Simulation summary

SrMgGe4 (P6/mmm) | PET-OMat-S (machine-learned potential) | E_f: -0.22 eV atom⁻¹
Ni3CuAl3 (R3m) | EAM (force field) (remark: doubtful: it relaxed to a cell whose proportions differ from the given one's by over 8%) | lowest zone-centre optic mode frequency (negative when imaginary): 41.66 cm^-1
SrLaO4 (C2/m), C2/m order with 54% unlike pairs | DFT-PBEsol | E_f: -2.39 eV atom⁻¹
ordered Cd0.6Zn0.4S (I-4m2) | MS-PBEl | mean atomic volume: 23.5 Å³/atom
C6H12Cl2HgN4S3 (P-1) | HSE06+D3 | mean atomic volume: 12.2 Å³/atom
HfAg8 (I4/mmm) | DFT-PBEsol | mean atomic volume: 17.1 Å³/atom
Au4SrAs2 (R-3m) | PET-MAD-S 1.6 (machine-learned potential) | mean atomic volume: 21.1 Å³/atom
ZrMo3S8 (Imm2), (010) in-plane biaxial strain of -2% | rev-vdW-DF2 (remark: doubtful: the average over energy may be far from the value at the Fermi level itself, and can even change the other way) | mean density of states in a window of roughly ±0.4 eV centred on EF: 0.311 states/eV per atom
BaPbCoGe2 (I4mm) | r2SCAN+rVV10 | mean atomic volume: 22.2 Å³/atom
UCdO4 (R-3m) | DFT (r2SCAN) | hole conductivity effective mass (directional harmonic mean): 1.462 m0
Te4As3PSe2 (Cm) | MACE-MPA-0+D3(BJ) (machine-learned potential) | G_VRH: 16.31 GPa | E_VRH: 42.07 GPa | Poisson's ratio (Hill): 0.290
HfNb2N (P4/nmm) | r2SCAN-L | E_f: -0.89 eV atom⁻¹
YTeF (P6_3/mmc) | EV93 | average electron effective mass: 0.46 m0
WPO5 (C2/c) | PET-MAD-S 1.6 (machine-learned potential) (remark: doubtful: it relaxed to a cell whose proportions differ from the given one's by over 8%) | bulk modulus K: 76 GPa
V4N3 (R-3m), lattice fixed to that of Ti4N3 | DFT-PBEsol | mean density of states in a window of roughly ±0.2 eV centred on EF: 0.674 states/eV per atom
NbNi2Al5 (I4/mmm) | DFT (r2SCAN) | C33: 245.8 GPa | C44: 114.0 GPa | Poisson's ratio (Hill): 0.232 | aggregate compressional wave velocity VP: 7.321 km/s | transverse elastic wave velocity in the polycrystal: 4.327 km/s | Debye temperature from elastic constants: 595.1 K
Mn2Fe3Al4 (P-3m1), at 12 GPa | DFT-PBEsol | lattice parameter a: 3.990 Å | lattice parameter c: 7.265 Å | mass per unit volume: 6.389 g/cm³ | average nearest-neighbour interatomic distance: 2.347 Å | shortest center-to-vertex distance in the Al coordination polyhedron: 2.369 Å | longest Al bond length in the first coordination shell: 2.826 Å
MgAuCl3 (R-3) | B3LYP | calculated lowest direct band-gap energy E_dir: 4.044 eV
Al6Si5 (R-3c), pressure: 5 GPa | hybrid DFT (HSE06) (remark: doubtful: two programs disagree under PBEsol) | calculated lowest direct band-gap energy E_dir: 1.536 eV
cubic double perovskite Sr2AlNbO6, (001) in-plane biaxial strain of +3% | PET-OMat-S (machine-learned potential) | E_strain: 18.91 meV atom⁻¹ | mean in-plane stress (negative in compression): 7.794 GPa
C5H5NO3 (P-1) | HISS | calculated VBM–CBM gap: 5.04 eV
Ni12SnSi3 (P4/mmm) | SevenNet-0 (machine-learned potential) | lowest zone-centre optic mode frequency (negative when imaginary): 60.20 cm^-1
LuLiSn2 (P4/nmm), lattice fixed to that of LuZnSn2 | hybrid DFT (HSE06) | calculated VBM–CBM gap: 0.00 eV
ordered Rb0.5Na0.5PbBi (P3m1), lattice fixed to that of RbNaPb2Sb2 | PBEsol+SOC | calculated VBM–CBM gap: 0.00 eV